{"formula": "gaseous BMe2(CH2SiMe3)", "case": "name: dimethyl(trimethylsilylmethyl)borane", "xc": "ωB97X-D3(BJ)", "Hirshfeld partial charge on boron [e]": 0.18, "sum of Hirshfeld atomic charges within each CH3 ligand [e]": -0.07, "Hirshfeld charge on the trimethylsilylmethyl ligand [e]": -0.04}
{"formula": "Ruddlesden-Popper Sr₄Ti₃O₁₀ with Sr-site Ca substitution (x = 2/2 per formula unit)", "case": "lowest arrangement found, stress-free, space group Pc, the ideal Ruddlesden-Popper cell's axes a ≤ b, single domain at 0 K and fixed strain", "xc": "PBEsol", "remark": "the same calculation in r2SCAN+rVV10 missed its lab check; the Ruddlesden-Popper cell can't hold tilts that may lower it; the cell is polar, so this may be a frozen ferroelectric's response", "relative permittivity εr in the b direction from the D–E chord between ±1 MV/cm": 124, "induced polarization along b at 1 MV/cm (stiffer sense) [μC cm⁻²]": 10.16, "Wst (1 MV/cm, E ∥ b, stiffer sense) [J/cm³]": 4.20, "induced polarisation along the b axis at 1 MV/cm (softer polarity) [μC cm⁻²]": 11.57, "energy storage density at 1 MV/cm along b, in the softer direction [J/cm³]": 4.93}
{"formula": "germanium vacancy (V_Ge) near the interface of SiO₂ with (110)-oriented Si₀.₇₅Ge₀.₂₅ biaxially strained to match silicon", "case": "2.6 Å deep in Si₀.₇₅Ge₀.₂₅, measured from interface 2, 4-fold coordinated by Si", "xc": "HISS", "remark": "one site in one model; one charge is only metastable; the same calculation in HSE06 missed its lab check", "thermodynamic charge transition level ε(-1/-2) referenced to the Si₀.₇₅Ge₀.₂₅ valence band maximum [eV]": 1.24}
{"formula": "wurtzite GaN", "sg": "P63mc", "case": "Fe on Ga's site next to P on N's site, charge 0, spin 5/2, about C3v symmetry, nucleus: Ga with 4 N at 1.96 to 1.97 Å, 5.54 Å from the atom with the most spin", "xc": "PBEsol on HSE06 geometries", "CQ(⁶⁹Ga) [MHz]": 4.62, "spin density integrated over the atom's Voronoi cell [electrons]": 0.005}
{"formula": "slab model of the orthorhombic Pca21 Hf₀.₅Zr₀.₅O₂ (111) surface (free-standing, 3 cation layers)", "case": "polar along c, Hf and Zr ordered in alternate layers, positive face with 4 adsorbed H₂O minus 1 H⁺, negative face with 4 adsorbed H₂O plus 1 H⁺, all per 45 Å²", "xc": "HSE06 on r2SCAN+rVV10 geometries", "remark": "not checked against measurements", "total energy referenced to the bulk monoclinic (P21/c) crystal and isolated H₂O molecules at T = 0 K [meV per cation]": -31.2}
{"formula": "clean amorphous Al₂O₃ surface", "case": "surface Al atom (bonded to 3 O, and to C of the adsorbate; level with the adsorbate-free surface's top heavy atom) beside reacted SiMe3(NMe2) (split into C4H12NSi (on Al and O) and CH3 (on Al)), areal coverage of 0.90 per square nanometer", "xc": "r2SCAN ΔSCF on r2SCAN+rVV10 geometries", "remark": "its lab check passed, but had no case like this; one small patch, and a learned potential made the glass; its calibration, in a metal, may not carry over; other products may be lower", "Al 2p3/2 BE (vs. E_vac of the adsorbate-free surface, one-point calibration to experiment) [eV]": 78.97}
{"formula": "Re-for-Ru substitution in amorphous Ru₃₇Ta₃₇N₂₆", "case": "averaged over sites", "xc": "PBEsol on r2SCAN geometries", "remark": "not checked against measurements; a learned potential made the glass; only 1 site gave a value; sites were chosen for an easy hop of the host's atom", "solute–vacancy binding energy for an adjacent Ru vacancy (positive = attraction) [eV]": -0.07, "vacancy-hop activation energy relative to Ru self-diffusion (migration barrier difference minus binding energy) [eV]": 0.19}
{"formula": "non-crystalline In–Ga–Zn oxide with [In]:[Ga]:[Zn] = 1:3:6", "case": "Ga atom (bonded to 3 O; to 4 O without the defect; 1.26 Å from the defect) at an O vacancy with one H 4.0 Å away (charge -1; as H on metal; the missing O was bonded to 2 Ga and 2 Zn; the metals nearest to the vacant site are Ga at 1.3 Å, Zn at 1.8 Å, Zn at 2.0 Å, Zn at 3.1 Å and Ga at 3.6 Å)", "xc": "HSE06 on r2SCAN geometries", "remark": "such values missed their lab check; a learned potential made the glass; metals trap two of the electrons, and in HSE06 such forms are almost never as stable as charge +1; includes a lasting rearrangement of the glass", "C_Q(⁷¹Ga) [MHz]": -32.3}
{"formula": "monoclinic ZrO2", "sg": "P21/c", "case": "Ni on Zr's site, charge -1, spin 1/2, about C1 symmetry, nucleus: O with 2 Zr at 2.01 to 2.09 Å and 1 Ni at 2.18 Å, 2.18 Å from the atom with the most spin", "xc": "r2SCAN on HSE06 geometries", "remark": "in a test radical the isotropic part was over 25% off the all-electron value", "¹⁷O hyperfine coupling (Axx + Ayy + Azz)/3 [MHz]": -57.0, "anisotropic part b of the ¹⁷O hyperfine interaction (A∥ = a_iso + 2b) [MHz]": -13.0}
{"formula": "3C-SiC", "sg": "F-43m", "case": "Mn on Si's site, net spin 4 μB at charge -1 and 5 μB at charge -2", "xc": "HSE06", "(−/2−) thermodynamic transition level above the valence band edge [eV]": 2.14, "(−/2−) thermodynamic transition level below the conduction band edge [eV]": 0.09}
{"formula": "reaction Rh(acac)3* + O* → Rh(CH3C(O)CHC(CH2)O)(acac)2* + OH* on Rh(211) precovered with 5.6 O per nm²", "case": "1.78 nm² cell, acac: acetylacetonate", "xc": "harmonic transition-state theory on r2SCAN+rVV10//rev-vdW-DF2", "remark": "the same calculation in rev-vdW-DF2 missed its lab check on clean surfaces' barriers; the layer rearranges into a higher form than its reference, and a lower one may exist; the slab's lower magnetic state isn't used; may be too fast, as any rise to the separated fragments isn't counted", "log10 of the forward rate constant in site⁻¹ s⁻¹ at 200 °C and unit coverages": 2.4, "log10 of the forward rate constant in site⁻¹ s⁻¹ at 300 °C and unit coverages": 4.1, "log10 of the forward rate constant in site⁻¹ s⁻¹ at 400 °C and unit coverages": 5.3}
{"formula": "Ge(111), with one H on each top Ge atom, after adsorbing 2.4 O per nm²", "case": "reaction 1/2 O2(g) → O(surface), 1.25 nm² cell", "xc": "rev-vdW-DF2//r2SCAN+rVV10", "remark": "r2SCAN+rVV10 missed its lab check on metals", "mean reaction energy between zero coverage and this coverage [eV]": -2.54, "ΔEr averaged over the coverage interval starting at 1.6 nm⁻² and ending at this coverage [eV]": -2.57}
{"formula": "amorphous InGaZnO4", "case": "Zn atom (neighbours O at 2.08, 2.13, 2.15 and 2.15 Å; H at 1.58 Å; nearest metal Zn at 2.73 Å; 1.58 Å from the defect) at an O vacancy with one H 2.7 Å away (charge -1; as H on metal; the missing O was bonded to 1 In and 3 Zn; the metals nearest to the vacant site are In at 1.4 Å, Zn at 2.2 Å, Zn at 2.4 Å, Zn at 3.0 Å and In at 3.2 Å)", "xc": "HSE06 ΔSCF on r2SCAN geometries", "remark": "not checked against measurements; a learned potential made the glass; metals trap two of the electrons, and in HSE06 such forms are almost never as stable as charge +1; includes a lasting rearrangement of the glass; without the cell's charged background, about 0.2 eV higher per unit of positive charge", "EB(Zn 2p) − ⟨EB(Zn 2p, defect-free film)⟩ [eV]": 0.12}
{"formula": "pristine Cu₂O(111)", "case": "ordered monolayer of the carboxylic acid C7HF5O2 (R-COOH → RCOO* + H*, R = pentafluorophenyl, H* on a surface anion), areal density 3.23 nm⁻², 2-molecule supercell", "xc": "optB88-vdW on rev-vdW-DF2 geometries", "remark": "not checked against measurements; a non-stoichiometric surface may be more stable; includes a rearrangement of the surface", "average reaction energy per adsorbate (uncoated surface and gas as reference, negative = favourable) [eV]": -2.30}
{"formula": "a single Zr adatom on bare α-quartz SiO2(0001), closed by siloxane bridges", "xc": "HSE06+D3(BJ)//r2SCAN+rVV10", "remark": "the same calculation in r2SCAN+rVV10 missed its lab check on metal adatoms", "E_ads (vs. isolated atom, negative = bound) [eV]": -0.492}
{"formula": "bare Pt(111)", "case": "C atom (bonded to H and 2 C, and to Pt of the surface) of intact adsorbed acetylacetone (enol), coverage 0.94 per nm²", "xc": "r2SCAN+rVV10", "C–H bond length [Å]": 1.09, "shortest C–C bond [Å]": 1.43, "max. C-C bond distance [Å]": 1.50, "d(C–Pt_surf) [Å]": 2.16, "height relative to the topmost heavy atom of the surface before adsorption [Å]": 2.1}
{"formula": "fluorinated monoclinic HfO₂(1̄11) at a coverage of 18.3 F nm⁻²", "case": "one impact of a neutral 50 eV Xe atom, incident along the surface normal, on a trajectory passing 1.14 Å from the F atom 1.0 Å above the top and 1.30 Å from the Hf atom 0.5 Å below the top, substrate at 0 K, at the moment of maximum force on the projectile", "xc": "r2SCAN molecular dynamics", "remark": "one trajectory, not a mean", "force acting on the projectile [eV/Å]": 39.9, "projectile–Hf nearest-neighbor distance [Å]": 1.97, "depth z of the projectile (z = 0 at the topmost host atom, z > 0 below) [Å]": -0.72, "projectile kinetic energy [eV]": 16.30}
{"formula": "amorphous Ga-Zn oxide (Ga:Zn = 1:1)", "case": "Zn atom (bonded to 4 O; 3.83 Å from the defect) at an O vacancy (charge 0; the missing O was bonded to 2 Ga and 1 Zn; nearest metals Ga at 1.5 Å, Ga at 1.7 Å, Ga at 3.5 Å, Ga at 3.6 Å and Zn at 3.6 Å)", "xc": "r2SCAN", "remark": "not checked against measurements; a learned potential made the glass; includes a lasting rearrangement of the glass; with the core hole its sign may differ", "initial-state ΔBE(Zn 1s) vs. the Zn mean in the defect-free film [eV]": -0.33, "change in the atom's initial-state Zn 1s binding energy on introducing the defect [eV]": -0.14}
{"formula": "amorphous In-Ga-Zn oxide (In:Ga:Zn = 2:1:3)", "case": "O atom (bonded to 2 Ga and 1 Zn; 3.10 Å from the defect) at interstitial H (charge +1; as a hydroxyl; nearest metals Zn at 2.4 Å, Zn at 2.5 Å, Zn at 2.6 Å, Ga at 2.9 Å and Zn at 3.2 Å)", "xc": "r2SCAN", "remark": "not checked against measurements; a learned potential made the glass; includes a lasting rearrangement of the glass; without the cell's charged background, about 0.2 eV higher per unit of positive charge; with the core hole its sign may differ", "initial-state ΔBE(O 1s) vs. the O mean in the defect-free film [eV]": 0.29, "change in the atom's initial-state O 1s binding energy on introducing the defect [eV]": -0.04}
{"formula": "6-cation-layer rutile (P42/mnm) TiO₂(110) slab in vacuum", "case": "2 × 1 lateral supercell, no passivation, N_O ×2 and V_O ×1 per 38 Å² cell, dopants in the second cation plane", "xc": "r2SCAN on r2SCAN+rVV10 geometries", "remark": "not checked against measurements", "energy of solution of nitrogen from NH₃, releasing H₂O [eV per N]": 2.893, "E_vac offset change vs. undoped film (dopant-side face − far face) [eV]": -1.01}
{"formula": "Ir(CH₂CHCH₂)₃* → Ir(CH₂CHCH₂)₂* + CH₂CHCH₂* on CO-precovered Ir(111) (5.6 CO/nm²)", "case": "simulation cell of 1.61 nm² in the surface plane", "xc": "harmonic transition-state theory on RPBE//rev-vdW-DF2", "remark": "the barrier may be too high, as the path starts above the reactants' lowest state; any barrier to entering the layer is left out; no saddle was found on the path; may be too fast, as any rise to the separated fragments isn't counted", "log10(sr) at 300 °C, with sr the reactive sticking coefficient without blocking by the layer": -18.1}
{"formula": "O/Ru(0001) at θ = 1/4 ML, hcp hollow sites, (2×2)", "case": "band of the skeletal bend at C bonded to two C and three Ru (one mode per cell) at the reacting site after the step RuCp2 → C10H9Ru* + H* (RuCp2 dissociates at a C-H bond of a ring), lateral cell size 1.0 nm²", "xc": "r2SCAN+rVV10", "remark": "such values missed their lab check in r2SCAN+rVV10; the product may have lower forms", "harmonic frequency [cm⁻¹]": 559}
{"formula": "(110) face of bare tungsten", "case": "ordered monolayer of the carboxylic acid C13H23F3O2 (R-COOH → RCOO* + ½ H2, R = 12,12,12-trifluorododecyl), areal density 4.72 nm⁻², 1-molecule supercell", "xc": "optB88-vdW on rev-vdW-DF2 geometries", "remark": "not checked against measurements; a carboxylate has bent over, and binds through its carbon too", "average reaction energy per adsorbate (uncoated surface and gas as reference, negative = favourable) [eV]": -3.63}
{"formula": "gaseous ScCl2I", "case": "name: dichloroiodoscandium", "xc": "binary-encounter-Bethe (BEB) theory on G0W0 levels//ωB97X-D3(BJ)", "remark": "not checked against measurements", "total electron ionization cross section at 12 eV [Å²]": 0.739, "total electron ionization cross section at 15 eV [Å²]": 3.49, "total electron ionization cross section at 20 eV [Å²]": 7.53, "total electron ionization cross section at 30 eV [Å²]": 12.3, "total electron ionization cross section at 50 eV [Å²]": 15.4, "total electron ionization cross section at 70 eV [Å²]": 15.6}